{"formula": "A15 AuNb3", "case": "+3% biaxial strain in the (111) plane, other dimensions held", "xc": "DFT-PBEsol", "remark": "without LO-TO splitting", "top optical phonon [cm-1]": 203}
{"formula": "FeO3Pb", "sg": "Pm-3m, cubic", "xc": "DFT-HSE06", "lowest optical phonon at the zone centre (negative if imaginary) [cm⁻¹]": 24.45}
{"formula": "AlI4Na", "sg": "I-4, tetragonal", "xc": "DFT-r2SCAN", "remark": "without LO-TO splitting", "top optical phonon [cm-1]": 335}
{"formula": "Rh6VW", "sg": "P-6m2, hexagonal", "xc": "HSE12", "density of states within about 0.2 eV of the Fermi level [states/eV per atom]": 0.419}
{"formula": "F5LaSr", "sg": "C2/c, monoclinic", "xc": "BEEF-vdW", "volume [Å³/atom]": 16.1}
{"formula": "Ba3S2Se", "sg": "P-3m1, trigonal", "xc": "DFT (LDA)", "elastic Debye temperature [K]": 244.6}
{"formula": "Hf4PdPt", "sg": "P4/mmm, tetragonal", "case": "-2.4% uniaxial strain along [001]", "xc": "r2SCAN+SOC", "volume [Å³/atom]": 19.1}
{"formula": "BaFI", "sg": "P-6m2", "xc": "DFT-r2SCAN", "remark": "without LO-TO splitting", "top optical phonon [cm-1]": 232}
{"formula": "Cu2GeMgSe4", "sg": "I-42m, tetragonal", "case": "+3% uniaxial strain along [001]", "xc": "DFT-r2SCAN", "remark": "without LO-TO splitting", "top optical phonon [cm-1]": 296}
{"formula": "Pt5Cd", "sg": "P4/mmm", "xc": "DFT (LDA)", "remark": "doubtful: it includes the strain energy of another functional's geometry", "energy of formation [eV/atom]": -0.07}
{"formula": "Ag3Cl6CuNa2", "sg": "C2, monoclinic", "xc": "PET-OMat-S (machine-learned potential)", "remark": "doubtful: the cell and its end members may not have kept one structure", "energy of mixing from CuAgCl2 and NaAgCl2 in the P-4m2 structure [meV/atom]": -0.866}
{"formula": "GeO2", "sg": "P2_1/c, monoclinic", "case": "on the lattice of TiO2", "xc": "DFT-r2SCAN", "mean distance to the nearest neighbour [Å]": 1.803, "mean distance from the Ge site to its 7 nearest neighbours [Å]": 2.052}